DFT results

Sn2Ge6Se7Te in Cm, Al-for-Ge substitution (site 1 of 5), 1 in 12 by HSE06 -> calculated largest energy gap near the Fermi level 0.329 eV, calculated ε(lowest unoccupied) − ε(highest occupied) 0.329 eV, total magnetization of the cell 1 Bohr magnetons, maximum local spin moment 0.204 Bohr magnetons
Hf2ZrAlN in Cmc21 by AM05 (remark: doubtful: it includes the strain energy of another functional's geometry) -> formation energy -1.02 eV per atom
ordered PbS0.75Se0.25 (1 0 0) in Pmmn, 4.2 Å film by r2SCAN -> surface energy γ 0.22 J m-2
WGe2 (tungsten digermanide) in I4/mmm, Ru-for-W substitution, 1 in 9 by MACE-MPA-0 (machine-learned potential) -> energy of substitution -0.20 eV